Q: What does r2SCAN give for gamma-magnesium orthogermanate?
A: The density is 4.39 g/cm³, the energy above competing phases is -18 meV/atom and the cohesive energy is 5.23 eV/atom.
In the lab, Mg2GeO4 (Fd-3m) shows a density of 4.389 g/cm³ (spinel, single crystal, 298 K).